First-principles data

Crystal & Space group & Case & Method & Result \\
\hline
Ta2S3 & - & (110) film, about 11 Å thick, with Mo for the outermost Ta & DFT-r2SCAN & density of states within about 0.2 eV of the Fermi level 0.263 states/eV per atom; spin polarisation near the Fermi level 10.10 %; largest spin moment on one atom 0.634 μB \\
orthorhombic TaSi2C3(110) & Cmc21 & 9.8 Å thick film & DFT-PBEsol & density of states within about 0.2 eV of the Fermi level 0.348 states/eV per atom \\
Sc3BiTe2 & Immm & (001) surface, 6.2 Å film & DFT-r2SCAN & density of states within about 0.2 eV of the Fermi level 0.594 states/eV per atom \\
orthorhombic PdAu2Al6 intermetallic & Immm & (001)-oriented surface, 19.0 Å thick film & DFT-PBEsol & density of states within about 0.2 eV of the Fermi level 0.414 states/eV per atom \\
titanium gallium nitride Ti2GaN & - & film, in (11-20) orientation,, ≈9-Å-thick layer, indices in the ordered crystal's lattice basis & DFT (LDA) & density of states within about 0.2 eV of the Fermi level 0.606 states/eV per atom \\
cubic MgRhPdZn intermetallic & F-43m & (110)-oriented surface, 6.4 Å thick film & DFT-r2SCAN & density of states within about 0.2 eV of the Fermi level 0.383 states/eV per atom \\
tetragonal iron aluminum silicide Fe5AlSi4 & P4/mmm & - & DFT (LDA) & density of states within about 0.2 eV of the Fermi level 0.378 states/eV per atom \\
tetragonal calcium copper phosphide CaCu2P2(100) & P4/nmm & 7.9 Å thick film & BEEF-vdW & density of states within about 0.2 eV of the Fermi level 0.494 states/eV per atom \\